First-principles data

crystal  system  functional  remark  result
amorphous ternary oxide containing indium and gallium in a mole ratio of 3 to 1  O atom (bonded to 3 In; to 4 In without the defect; 2.14 Å from the defect) at interstitial H (charge -1; as a hydroxyl; nearest metals In at 2.5 Å, In at 2.5 Å, In at 2.8 Å, In at 3.0 Å and In at 3.3 Å)  DFT-r2SCAN  such values missed their lab check; a learned potential made the glass; it may ionize in a larger cell; metals trap two of the electrons, and in HSE06 such forms are almost never as stable as charge +1; includes a lasting rearrangement of the glass  C_Q(¹⁷O) 3.98 MHz; quadrupolar asymmetry parameter ηQ 0.70
amorphous In-Ga-Zn oxide (In:Ga:Zn = 3:1:1)  O atom (bonded to 3 In and 1 Zn; 2.71 Å from the defect) at an O vacancy (charge +2; the missing O was bonded to 3 In and 1 Zn; nearest metals In at 2.2 Å, In at 2.4 Å, Zn at 2.7 Å, In at 2.7 Å and Zn at 2.9 Å)  LAK on r²SCAN geometries  such values missed their lab check; a learned potential made the glass  C_Q(¹⁷O) 3.12 MHz